Calculated properties

When an O atom (bonded to 3 In and 1 Ga; 3.26 Å from the defect) at an O vacancy holding one H (charge +1; as H on metal; the missing O was bonded to 1 In, 2 Ga and 1 Zn; nearest metals Ga at 1.9 Å, Zn at 2.1 Å, In at 2.3 Å, Ga at 2.5 Å and Ga at 2.9 Å) in amorphous InGaZnO4 is calculated with DFT-r2SCAN (remark: such values missed their lab check; a learned potential made the glass), the ¹⁷O NMR quadrupolar coupling parameter C_Q is 2.31 MHz and the quadrupolar asymmetry parameter ηQ is 0.82.
We ran rev-vdW-DF2 on the surface reaction H₂* → 2 H* over the Al-terminated (100) plane of RuAl (remark: this method missed its lab check) and found that its activation barrier relative to the adsorbed reactant is 0.86 eV and its ETS relative to the gas-phase reactant is 0.81 eV.
When F diffusion in bulk bcc Mo is calculated with RPBE (remark: the same calculation in r2SCAN missed its lab check), the migration barrier of the interstitial F is 0.21 eV.
We ran LAK on r2SCAN geometries on an O atom (bonded to 2 In and 1 Zn; 3.61 Å from the defect) at interstitial H (charge -1; as H on metal; nearest metals In at 1.8 Å, Ga at 2.2 Å, Ga at 2.7 Å, Zn at 3.1 Å and In at 3.1 Å) in amorphous In-Ga-Zn oxide (In:Ga:Zn = 1:2:1) (remark: such values missed their lab check; a learned potential made the glass; usually not the lowest form at this charge) and found that its ¹⁷O NMR quadrupolar coupling parameter C_Q is 5.22 MHz.
When N on O's site in amorphous In-Zn oxide (In:Zn = 1:5) (at an O site originally bonded to Zn at 1.95 Å, Zn at 1.96 Å, Zn at 1.96 Å, Zn at 2.01 Å) is calculated with DD-PBE0 (remark: a learned potential made the glass; not checked against measurements, and a related check on crystals missed; a single hole may be bound too weakly; one site in one model), the effective electron–electron correlation energy U is -0.46 eV.
We ran CCSD(T)//ωB97X-D3(BJ) on the gas-phase dissociative electron attachment e⁻ + TiF2(NH2) → TiF2⁻ + NH2 (remark: not checked against measurements) and found that its 0 K thermochemical limit for the reaction is 3.15 eV.
When a Zr atom (bonded to 4 Cl and H) of intact adsorbed ZrCl4 on hydrogen-passivated Si₀.₅Ge₀.₅(100)-2×1 surface (one H on each dimer atom) (coverage 0.82 per nm²) is calculated with HSE06 ΔSCF on r2SCAN+rVV10 geometries (remark: its lab check passed, but had no case like this; one random arrangement of the alloy; its calibration, in a metal, may not carry over; less sure, as electrons probably drifted into a level that the hole pulls down; less sure for a transition metal in a compound), the Zr 3d5/2 core ionization energy (relative to the vacuum level of the surface with no adsorbate, calibrated using one experimental peak) is 187.31 eV.
We ran r2SCAN+rVV10 on a free-standing (010) film of 2 cation layers cut from polar orthorhombic (Pca21) Hf0.5Zr0.5O2 (polar axis c, Hf and Zr in alternate planes, bare) (remark: not checked against measurements; the film left that phase as it relaxed, and what it became depends on the search) and found that its vertical distance from cation layer 1 to cation layer 2, counted from the surface and averaged over the upper and lower faces is 2.170 Å.
We ran DD-r2SCAN on Sc_Si in silicon (net spin 1 μB at charge 0 and 0 μB at charge -1) and found that its acceptor ionization energy (0/-1) is 0.36 eV and its E_CBM - E(0/-1) is 0.79 eV.
We ran HSE06//r2SCAN+rVV10 on a rearranged form of amorphous Al2O3 with OH, after replacing 3.6 OH per nm² by Br (1.11 nm² cell) (remark: a rebuilt layer, which a real surface needn't reach; one patch of a glass that a learned potential made) and found that its modification-induced vacuum level shift, measured against the potential deep inside the slab is 2.54 eV.
When a freestanding 0.66-nm-thick (111)-oriented thin film of cubic metallic rhodium (No. 225) (3 atomic layers, with 8 O atoms/nm² adsorbed in an ordered layer on the top face) is calculated with PBEsol on rescaled r2SCAN geometries (remark: functionals differ widely on its moments), the largest local magnetic moment on any atom is 0.08 Bohr magnetons, the lowest site magnetic moment (largest moment taken as positive) is 0.00 Bohr magnetons and the sum of local magnetic moments per 7-atom cell is 0.20 Bohr magnetons.
We ran DFT-HSE06 on HfO₂:Te (Pca2₁, Te on 6.25% of cation sites) (stress-free, one quasi-random Hf30Te2O64 cell, single domain, axis 1 the long one and 3 along the polarization as counted from fluorite) (remark: not checked against measurements) and found that its d33 piezoelectric coefficient is -0.9 pm/V, its d31 piezoelectric coefficient is -4.4 pm/V, its d32 piezoelectric coefficient is -1.2 pm/V, its d15 piezoelectric coefficient is -3.6 pm/V, its d24 piezoelectric coefficient is 5.4 pm/V and its thin-film piezoelectric coefficient d33,f along c, substrate-clamped is -2.43 pm/V.
We ran DFT-HSE06 on Mg_Ga in gallium(III) arsenide (in its lowest form at each charge) and found that its principal value of the isotropic elastic dipole tensor, P, for q = -1 and EF = E_VBM (positive = expansive) is 3.1 eV.
We ran rev-vdW-DF2 on the band of the Ru-C stretch of CH bonded to two C and Ru (mixed with the skeletal bend at Ru bonded to five C and two O; skeletal bend at CH bonded to two C and Ru; one mode per cell) at the reacting site after the step O-H* + Ru(EtCp)(dmpd) → O-Ru(EtCp)* + Hdmpd (dmpd = 2,4-dimethylpentadienyl) on α-cristobalite SiO2(101) with 4.9 single silanols per nm² (1.6 nm² cell) (remark: not checked against measurements; the product may have lower forms; less sure, as it couples to atoms that were held) and found that its surface-normal component of the infrared intensity per cell is 1.1 km/mol.
When the gas-phase dissociation TeH(vinyl) → TeH + C2H3 is calculated with PBE0-D3(BJ)//ωB97X-D3(BJ) (remark: not checked against measurements), the BDE at 0 K is 2.57 eV.
We ran a collision-limit estimate on ωB97M(2)//PBE0-D3(BJ) on the gas-phase reaction NHF2 → NF2 + H (remark: not checked against measurements) and found that its log10 of an upper bound on the high-pressure rate constant in s⁻¹ at 200 °C is -17.3, its log10 of an upper bound on the high-pressure rate constant in s⁻¹ at 300 °C is -11.4 and its log10 of an upper bound on the high-pressure rate constant in s⁻¹ at 400 °C is -7.2.
We ran B2GP-PLYP-D3(BJ)//ωB97X-D3(BJ) on gaseous GaFI2 (name: fluorodiiodogallium) (remark: not checked against measurements) and found that its adiabatic IP is 9.80 eV and its adiabatic EA is 1.97 eV.
When the gas-phase dissociative electron attachment e⁻ + GaCl2(NEt2) → GaCl2 + NEt2⁻ is calculated with r2SCAN-D4//ωB97X-D3(BJ) (remark: not checked against measurements), the 0 K thermochemical limit for the reaction is 2.27 eV.
When acid hydrolysis of the Si–N bond in the silicon nitride cluster model Si(OH)₃-NHSi(OH)₃ by H₃O⁺ in aqueous solution (3 further explicit waters, etchant at 1 mol/L, associative path) is calculated with LC-ωPBE-D3(BJ)/SMD//B3LYP-D4 (remark: this method missed its lab check; ωB97M-V's Si-N barriers are far below those from measured etch rates), the maximum Gibbs energy rise from the reactants or any minimum to a later transition state at 25 °C is 44.1 kJ mol⁻¹ and the common logarithm of the transition-state theory (TST) rate per bond per second in 1 molar etchant at 25 °C is 5.1.
When Br⁻ formation from gaseous CF₃Br by electron-induced ion-pair dissociation, leaving CF₃⁺ is calculated with CCSD(T)//ωB97X-D3(BJ) (remark: not checked against measurements), the 0 K thermochemical limit for the reaction is 8.73 eV.
We ran r2SCAN+rVV10 on an isolated slab with 6 metal-atom layers built from bulk P42/nmc ZrO₂ in the (110) orientation (indexed on a 3.6 × 3.6 × 5.2 Å cell, with 1 × (O replaced by 2 Cl) on each face per 26 Å² cell) (remark: not checked against measurements; it may have no barrier to the lower form; only metastable; the k-mesh can miss a band edge) and found that its ionization potential (IP) at the face with the higher vacuum level is 7.73 eV, its lower of the two faces' vacuum levels minus the valence band edge energy is 7.70 eV, its depth of the conduction band minimum below the higher of the two surface vacuum levels is 4.45 eV, its electron affinity of the surface with the lower vacuum level is 4.42 eV and its computed E_gap (counting any surface states) is 3.28 eV.
We ran ωB97M-V//ωB97X-D3(BJ) on the gas-phase ion-pair formation e⁻ + SiCl(NMe2) → Si(NMe2)⁺ + Cl⁻ + e⁻ (remark: not checked against measurements) and found that its 0 K thermochemical limit for the reaction is 7.26 eV.
When a freestanding 0.22-nm-thick (100)-oriented thin film of cubic cobalt monosilicide (No. 198) (4 atomic layers, both faces Co/Si-terminated and cut 0.87 Å above the next Co/Si layer) is calculated with DFT-r2SCAN (remark: the relaxation wasn't fully converged; magnetic here, unlike the bulk, perhaps spuriously), the relaxed d_1,2 (top layer = 1) is 0.002 Å, the optimized spacing between atomic layers 2 and 3 counted from the top surface (negative since the layers have crossed) is -0.006 Å and the relaxed d_3,4 (top layer = 1) is 0.002 Å.
When Ti self-diffusion along the (112̄1)[11̄00] STGB in hcp Ti is calculated with RPBE (remark: the same calculation in r2SCAN missed its lab check; not relaxed in its magnetic state; may depend on the cell's width), the energy barrier for migration of titanium self-interstitials parallel to [112̄6̄] is 0.55 eV.